Simulation summary

crystal	symmetry	case	theory	result
cubic ordered Mg0.75Zn0.25S	P-43m, No. 215	-	AMSET without the carriers' screening of phonons (r²SCAN's bands fitted to HSE06's, with spin-orbit coupling)	share of polar phonons in the pure crystal's scattering of electrons at 600 K 95 %; ratio of the best axis's peak power factor with electrons at 600 K by AMSET to the worst axis's at that doping 1.0; peak power factor with electrons at 600 K by AMSET along the best axis 2.8 μW/(cm K²); conductivity with 10¹⁹ electrons per cm³ at 600 K by AMSET 54 S/cm; mobility with 10¹⁹ electrons per cm³ at 600 K by AMSET 34 cm²/(V s)
monoclinic Ag2In2SiSe6	Cc, No. 9	-	AMSET without the carriers' screening of phonons (r²SCAN's bands fitted to HSE06's, with spin-orbit coupling)	share of polar phonons in the pure crystal's scattering of electrons at 600 K 98 %; ratio of the best axis's peak power factor with electrons at 600 K by AMSET to the worst axis's at that doping 1.2; peak power factor with electrons at 600 K by AMSET along the best axis 4.2 μW/(cm K²); conductivity with 10¹⁹ electrons per cm³ at 600 K by AMSET 107 S/cm; mobility with 10¹⁹ electrons per cm³ at 600 K by AMSET 67 cm²/(V s)
α-BaZn2As2	-	-	AMSET without the carriers' screening of phonons (r²SCAN's bands fitted to HSE06's, with spin-orbit coupling)	share of polar phonons in the pure crystal's scattering of electrons at 600 K 97 %; ratio of the best axis's peak power factor with electrons at 600 K by AMSET to the worst axis's at that doping 12.3; peak power factor with electrons at 600 K by AMSET along the best axis 25.8 μW/(cm K²); conductivity with 10¹⁹ electrons per cm³ at 600 K by AMSET 70 S/cm; mobility with 10¹⁹ electrons per cm³ at 600 K by AMSET 44 cm²/(V s)
orthorhombic Na2AgSb	Cmcm, No. 63	-	AMSET without the carriers' screening of phonons (r²SCAN's bands fitted to HSE06's, with spin-orbit coupling)	share of polar phonons in the pure crystal's scattering of electrons at 600 K 95 %; ratio of the best axis's peak power factor with electrons at 600 K by AMSET to the worst axis's at that doping 2.9; peak power factor with electrons at 600 K by AMSET along the best axis 29.9 μW/(cm K²); conductivity with 10¹⁹ electrons per cm³ at 600 K by AMSET 50 S/cm; mobility with 10¹⁹ electrons per cm³ at 600 K by AMSET 31 cm²/(V s)
rhombohedral Bi3InS6	R3m, No. 160	-	AMSET without the carriers' screening of phonons (r²SCAN's bands fitted to HSE06's, with spin-orbit coupling)	share of polar phonons in the pure crystal's scattering of electrons at 600 K 90 %; ratio of the best axis's peak power factor with electrons at 600 K by AMSET to the worst axis's at that doping 836.5; peak power factor with electrons at 600 K by AMSET along the best axis 4.5 μW/(cm K²); conductivity with 10¹⁹ electrons per cm³ at 600 K by AMSET 48 S/cm; mobility with 10¹⁹ electrons per cm³ at 600 K by AMSET 30 cm²/(V s)
cubic Ce3Pt3Sb4	I-43d, No. 220	-	AMSET without the carriers' screening of phonons (r²SCAN's bands fitted to HSE06's, with spin-orbit coupling)	share of polar phonons in the pure crystal's scattering of electrons at 600 K 93 %; ratio of the best axis's peak power factor with electrons at 600 K by AMSET to the worst axis's at that doping 1.0; peak power factor with electrons at 600 K by AMSET along the best axis 7.6 μW/(cm K²); conductivity with 10¹⁹ electrons per cm³ at 600 K by AMSET 13 S/cm; mobility with 10¹⁹ electrons per cm³ at 600 K by AMSET 4 cm²/(V s)
In2SiTe	I-42d	temperature: 600, bands: hse06, carriers: electrons, doping: 19	AMSET without the carriers' screening of phonons (r²SCAN's bands fitted to HSE06's, with spin-orbit coupling)	share of polar phonons in the pure crystal's scattering of electrons at 600 K 92 %; rate at which polar phonons scatter electrons in the pure crystal at 600 K 21.3 per ps; Seebeck coefficient with 10¹⁹ electrons per cm³ at 600 K by AMSET -127 μV/K
cubic Na3SbSe4	-	-	AMSET without the carriers' screening of phonons (r²SCAN's bands fitted to HSE06's, with spin-orbit coupling)	share of polar phonons in the pure crystal's scattering of electrons at 600 K 87 %; ratio of the best axis's peak power factor with electrons at 600 K by AMSET to the worst axis's at that doping 1.0; peak power factor with electrons at 600 K by AMSET along the best axis 1.4 μW/(cm K²); conductivity with 10¹⁹ electrons per cm³ at 600 K by AMSET 9 S/cm; mobility with 10¹⁹ electrons per cm³ at 600 K by AMSET 6 cm²/(V s)
trigonal LiSbTeO6	P-31c, No. 163	-	AMSET without the carriers' screening of phonons (r²SCAN's bands fitted to HSE06's, with spin-orbit coupling)	share of polar phonons in the pure crystal's scattering of electrons at 600 K 98 %; ratio of the best axis's peak power factor with electrons at 600 K by AMSET to the worst axis's at that doping 1.6; peak power factor with electrons at 600 K by AMSET along the best axis 1.7 μW/(cm K²); conductivity with 10¹⁹ electrons per cm³ at 600 K by AMSET 15 S/cm; mobility with 10¹⁹ electrons per cm³ at 600 K by AMSET 9 cm²/(V s)
monoclinic SiBr2Cl	C2/m, No. 12	-	AMSET without the carriers' screening of phonons (r²SCAN's bands fitted to HSE06's, with spin-orbit coupling)	share of polar phonons in the pure crystal's scattering of electrons at 600 K 94 %; ratio of the best axis's peak power factor with electrons at 600 K by AMSET to the worst axis's at that doping 4.4; peak power factor with electrons at 600 K by AMSET along the best axis 2.4 μW/(cm K²); conductivity with 10¹⁹ electrons per cm³ at 600 K by AMSET 6 S/cm; mobility with 10¹⁹ electrons per cm³ at 600 K by AMSET 4 cm²/(V s)
trigonal ordered AgIn0.5Ga0.5O2	P-3m1, No. 164	-	AMSET without the carriers' screening of phonons (r²SCAN's bands fitted to HSE06's, with spin-orbit coupling)	share of polar phonons in the pure crystal's scattering of electrons at 600 K 95 %; ratio of the best axis's peak power factor with electrons at 600 K by AMSET to the worst axis's at that doping 1.7; peak power factor with electrons at 600 K by AMSET along the best axis 5.0 μW/(cm K²); conductivity with 10¹⁹ electrons per cm³ at 600 K by AMSET 50 S/cm; mobility with 10¹⁹ electrons per cm³ at 600 K by AMSET 31 cm²/(V s)
tetragonal CaHgCd2Se4	I-42m, No. 121	-	AMSET without the carriers' screening of phonons (r²SCAN's bands fitted to HSE06's, with spin-orbit coupling)	share of polar phonons in the pure crystal's scattering of electrons at 600 K 97 %; ratio of the best axis's peak power factor with electrons at 600 K by AMSET to the worst axis's at that doping 1.0; peak power factor with electrons at 600 K by AMSET along the best axis 2.9 μW/(cm K²); conductivity with 10¹⁹ electrons per cm³ at 600 K by AMSET 82 S/cm; mobility with 10¹⁹ electrons per cm³ at 600 K by AMSET 51 cm²/(V s)
monoclinic FeSbTe	P21/c, No. 14	-	AMSET without the carriers' screening of phonons (r²SCAN's bands fitted to HSE06's, with spin-orbit coupling)	share of polar phonons in the pure crystal's scattering of electrons at 600 K 72 %; ratio of the best axis's peak power factor with electrons at 600 K by AMSET to the worst axis's at that doping 3.0; peak power factor with electrons at 600 K by AMSET along the best axis 95.7 μW/(cm K²); conductivity with 10¹⁹ electrons per cm³ at 600 K by AMSET 17 S/cm; mobility with 10¹⁹ electrons per cm³ at 600 K by AMSET 10 cm²/(V s)
monoclinic ordered ZnGe0.5Si0.5N2	P21, No. 4	-	AMSET without the carriers' screening of phonons (r²SCAN's bands fitted to HSE06's, with spin-orbit coupling)	share of polar phonons in the pure crystal's scattering of electrons at 600 K 95 %; ratio of the best axis's peak power factor with electrons at 600 K by AMSET to the worst axis's at that doping 1.0; peak power factor with electrons at 600 K by AMSET along the best axis 3.5 μW/(cm K²); conductivity with 10¹⁹ electrons per cm³ at 600 K by AMSET 79 S/cm; mobility with 10¹⁹ electrons per cm³ at 600 K by AMSET 49 cm²/(V s)
MgCd3Te4	Amm2	-	AMSET without the carriers' screening of phonons (r²SCAN's bands fitted to HSE06's, with spin-orbit coupling)	share of polar phonons in the pure crystal's scattering of electrons at 600 K 96 %; ratio of the best axis's peak power factor with electrons at 600 K by AMSET to the worst axis's at that doping 1.1; peak power factor with electrons at 600 K by AMSET along the best axis 4.3 μW/(cm K²); conductivity with 10¹⁹ electrons per cm³ at 600 K by AMSET 192 S/cm; mobility with 10¹⁹ electrons per cm³ at 600 K by AMSET 120 cm²/(V s)
tetragonal ordered MgSe0.5S0.5	P-4m2, No. 115	-	AMSET without the carriers' screening of phonons (r²SCAN's bands fitted to HSE06's, with spin-orbit coupling)	share of polar phonons in the pure crystal's scattering of electrons at 600 K 96 %; ratio of the best axis's peak power factor with electrons at 600 K by AMSET to the worst axis's at that doping 1.1; peak power factor with electrons at 600 K by AMSET along the best axis 3.0 μW/(cm K²); conductivity with 10¹⁹ electrons per cm³ at 600 K by AMSET 52 S/cm; mobility with 10¹⁹ electrons per cm³ at 600 K by AMSET 32 cm²/(V s)
brownmillerite Sr2In2O5	-	-	AMSET without the carriers' screening of phonons (r²SCAN's bands fitted to HSE06's, with spin-orbit coupling)	share of polar phonons in the pure crystal's scattering of electrons at 600 K 98 %; ratio of the best axis's peak power factor with electrons at 600 K by AMSET to the worst axis's at that doping 1.1; peak power factor with electrons at 600 K by AMSET along the best axis 1.7 μW/(cm K²); conductivity with 10¹⁹ electrons per cm³ at 600 K by AMSET 25 S/cm; mobility with 10¹⁹ electrons per cm³ at 600 K by AMSET 15 cm²/(V s)
trigonal BaMg2P2	P-3m1, No. 164	-	AMSET without the carriers' screening of phonons (r²SCAN's bands fitted to HSE06's, with spin-orbit coupling)	share of polar phonons in the pure crystal's scattering of electrons at 600 K 96 %; ratio of the best axis's peak power factor with electrons at 600 K by AMSET to the worst axis's at that doping 11.0; peak power factor with electrons at 600 K by AMSET along the best axis 23.0 μW/(cm K²); conductivity with 10¹⁹ electrons per cm³ at 600 K by AMSET 32 S/cm; mobility with 10¹⁹ electrons per cm³ at 600 K by AMSET 20 cm²/(V s)
tetragonal Li2MgHfS4	I-4m2, No. 119	-	AMSET without the carriers' screening of phonons (r²SCAN's bands fitted to HSE06's, with spin-orbit coupling)	share of polar phonons in the pure crystal's scattering of electrons at 600 K 99 %; ratio of the best axis's peak power factor with electrons at 600 K by AMSET to the worst axis's at that doping 459.2; peak power factor with electrons at 600 K by AMSET along the best axis 8.2 μW/(cm K²); conductivity with 10¹⁹ electrons per cm³ at 600 K by AMSET 20 S/cm; mobility with 10¹⁹ electrons per cm³ at 600 K by AMSET 13 cm²/(V s)
rhombohedral YBi3Te6	R3m, No. 160	-	AMSET without the carriers' screening of phonons (r²SCAN's bands fitted to HSE06's, with spin-orbit coupling)	share of polar phonons in the pure crystal's scattering of electrons at 600 K 91 %; ratio of the best axis's peak power factor with electrons at 600 K by AMSET to the worst axis's at that doping 25.0; peak power factor with electrons at 600 K by AMSET along the best axis 16.5 μW/(cm K²); conductivity with 10¹⁹ electrons per cm³ at 600 K by AMSET 121 S/cm; mobility with 10¹⁹ electrons per cm³ at 600 K by AMSET 52 cm²/(V s)
CdBeSe2	Pna21	-	AMSET without the carriers' screening of phonons (r²SCAN's bands fitted to HSE06's, with spin-orbit coupling)	share of polar phonons in the pure crystal's scattering of electrons at 600 K 97 %; ratio of the best axis's peak power factor with electrons at 600 K by AMSET to the worst axis's at that doping 1.5; peak power factor with electrons at 600 K by AMSET along the best axis 4.2 μW/(cm K²); conductivity with 10¹⁹ electrons per cm³ at 600 K by AMSET 97 S/cm; mobility with 10¹⁹ electrons per cm³ at 600 K by AMSET 60 cm²/(V s)
monoclinic CuBeGaSe3	Cm, No. 8	-	AMSET without the carriers' screening of phonons (r²SCAN's bands fitted to HSE06's, with spin-orbit coupling)	share of polar phonons in the pure crystal's scattering of electrons at 600 K 90 %; ratio of the best axis's peak power factor with electrons at 600 K by AMSET to the worst axis's at that doping 4.1; peak power factor with electrons at 600 K by AMSET along the best axis 21.5 μW/(cm K²); conductivity with 10¹⁹ electrons per cm³ at 600 K by AMSET 149 S/cm; mobility with 10¹⁹ electrons per cm³ at 600 K by AMSET 93 cm²/(V s)
cubic Cs2NaBiCl6	Fm-3m, No. 225	-	AMSET without the carriers' screening of phonons (r²SCAN's bands fitted to HSE06's, with spin-orbit coupling)	share of polar phonons in the pure crystal's scattering of electrons at 600 K 97 %; ratio of the best axis's peak power factor with electrons at 600 K by AMSET to the worst axis's at that doping 1.0; peak power factor with electrons at 600 K by AMSET along the best axis 0.6 μW/(cm K²); conductivity with 10¹⁹ electrons per cm³ at 600 K by AMSET 1 S/cm; mobility with 10¹⁹ electrons per cm³ at 600 K by AMSET 0.0 cm²/(V s)
Cu2CdSiTe2S2	Fmm2	-	AMSET without the carriers' screening of phonons (r²SCAN's bands fitted to HSE06's, with spin-orbit coupling)	share of polar phonons in the pure crystal's scattering of electrons at 600 K 90 %; ratio of the best axis's peak power factor with electrons at 600 K by AMSET to the worst axis's at that doping 2.0; peak power factor with electrons at 600 K by AMSET along the best axis 14.6 μW/(cm K²); conductivity with 10¹⁹ electrons per cm³ at 600 K by AMSET 107 S/cm; mobility with 10¹⁹ electrons per cm³ at 600 K by AMSET 67 cm²/(V s)
LiGe3SbTe5	R3m	-	AMSET without the carriers' screening of phonons (r²SCAN's bands fitted to HSE06's, with spin-orbit coupling)	share of polar phonons in the pure crystal's scattering of electrons at 600 K 67 %; ratio of the best axis's peak power factor with electrons at 600 K by AMSET to the worst axis's at that doping 2.3; peak power factor with electrons at 600 K by AMSET along the best axis 7.3 μW/(cm K²); conductivity with 10¹⁹ electrons per cm³ at 600 K by AMSET 84 S/cm; mobility with 10¹⁹ electrons per cm³ at 600 K by AMSET 52 cm²/(V s)
orthorhombic K2SrMgSb2	Pmc21, No. 26	-	AMSET without the carriers' screening of phonons (r²SCAN's bands fitted to HSE06's, with spin-orbit coupling)	share of polar phonons in the pure crystal's scattering of electrons at 600 K 97 %; ratio of the best axis's peak power factor with electrons at 600 K by AMSET to the worst axis's at that doping 3.8; peak power factor with electrons at 600 K by AMSET along the best axis 5.1 μW/(cm K²); conductivity with 10¹⁹ electrons per cm³ at 600 K by AMSET 73 S/cm; mobility with 10¹⁹ electrons per cm³ at 600 K by AMSET 45 cm²/(V s)
rhombohedral CdAlSbS	R3m, No. 160	-	AMSET without the carriers' screening of phonons (r²SCAN's bands fitted to HSE06's, with spin-orbit coupling)	share of polar phonons in the pure crystal's scattering of electrons at 600 K 98 %; ratio of the best axis's peak power factor with electrons at 600 K by AMSET to the worst axis's at that doping 1.4; peak power factor with electrons at 600 K by AMSET along the best axis 7.4 μW/(cm K²); conductivity with 10¹⁹ electrons per cm³ at 600 K by AMSET 147 S/cm; mobility with 10¹⁹ electrons per cm³ at 600 K by AMSET 92 cm²/(V s)
Cu2CdSiSe2S2	C2	-	AMSET without the carriers' screening of phonons (r²SCAN's bands fitted to HSE06's, with spin-orbit coupling)	share of polar phonons in the pure crystal's scattering of electrons at 600 K 94 %; ratio of the best axis's peak power factor with electrons at 600 K by AMSET to the worst axis's at that doping 1.2; peak power factor with electrons at 600 K by AMSET along the best axis 5.6 μW/(cm K²); conductivity with 10¹⁹ electrons per cm³ at 600 K by AMSET 141 S/cm; mobility with 10¹⁹ electrons per cm³ at 600 K by AMSET 88 cm²/(V s)
orthorhombic Ba3AlP3	Cmce, No. 64	-	AMSET without the carriers' screening of phonons (r²SCAN's bands fitted to HSE06's, with spin-orbit coupling)	share of polar phonons in the pure crystal's scattering of electrons at 600 K 97 %; ratio of the best axis's peak power factor with electrons at 600 K by AMSET to the worst axis's at that doping 9.4; peak power factor with electrons at 600 K by AMSET along the best axis 5.1 μW/(cm K²); conductivity with 10¹⁹ electrons per cm³ at 600 K by AMSET 10 S/cm; mobility with 10¹⁹ electrons per cm³ at 600 K by AMSET 6 cm²/(V s)
orthorhombic HgCd2Te3	Cmc21, No. 36	-	AMSET without the carriers' screening of phonons (r²SCAN's bands fitted to HSE06's, with spin-orbit coupling)	share of polar phonons in the pure crystal's scattering of electrons at 600 K 96 %; ratio of the best axis's peak power factor with electrons at 600 K by AMSET to the worst axis's at that doping 1.2; peak power factor with electrons at 600 K by AMSET along the best axis 4.4 μW/(cm K²); conductivity with 10¹⁹ electrons per cm³ at 600 K by AMSET 361 S/cm; mobility with 10¹⁹ electrons per cm³ at 600 K by AMSET 225 cm²/(V s)
orthorhombic Cd3Se2S	Cmc21, No. 36	-	AMSET without the carriers' screening of phonons (r²SCAN's bands fitted to HSE06's, with spin-orbit coupling)	share of polar phonons in the pure crystal's scattering of electrons at 600 K 96 %; ratio of the best axis's peak power factor with electrons at 600 K by AMSET to the worst axis's at that doping 1.1; peak power factor with electrons at 600 K by AMSET along the best axis 3.9 μW/(cm K²); conductivity with 10¹⁹ electrons per cm³ at 600 K by AMSET 153 S/cm; mobility with 10¹⁹ electrons per cm³ at 600 K by AMSET 95 cm²/(V s)
hexagonal ordered In0.25Ga0.75Te	P63mc, No. 186	-	AMSET without the carriers' screening of phonons (r²SCAN's bands fitted to HSE06's, with spin-orbit coupling)	share of polar phonons in the pure crystal's scattering of electrons at 600 K 90 %; ratio of the best axis's peak power factor with electrons at 600 K by AMSET to the worst axis's at that doping 3.4; peak power factor with electrons at 600 K by AMSET along the best axis 27.8 μW/(cm K²); conductivity with 10¹⁹ electrons per cm³ at 600 K by AMSET 120 S/cm; mobility with 10¹⁹ electrons per cm³ at 600 K by AMSET 75 cm²/(V s)